DFT results

We ran r2SCAN on Ca3ZnGa (Cmcm, no. 63) and found that its PDOS(EF) of calcium 3d orbitals per eV per atom of Ca is 0.47, its PDOS(EF) of zinc 3d orbitals per eV per atom of Zn is 0.008, its PDOS(EF) of gallium 4s orbitals per eV per atom of Ga is 0.018 and its PDOS(EF) of gallium 4p orbitals per eV per atom of Ga is 0.77. When MnInGaBr4 (P2_1/m, no. 11) is calculated with r²SCAN with spin–orbit coupling, the MAE density is 0.047 MJ/m³ and the magnetocrystalline anisotropy energy is 0.065 meV per magnetic atom. When the 151Eu Mössbauer spectrum of Eu2IBr3 (P63mc) is calculated with r²SCAN+rVV10, the average Mössbauer isomer shift (IS) referenced to EuF3 is -13.6 mm/s. We ran r²SCAN+rVV10 on La6InSb2Te3 (C2/m, no. 12) and found that its Sb quadrupolar coupling constant CQ (absolute value) is 25.8 MHz and its frequency of the uppermost Sb NQR line is 7.72 MHz.